compound, space group, method, calculated least direct gap [eV]
lithium nickel cobalt oxide Li3Ni2Co2O8, #2, HSE06, 0.46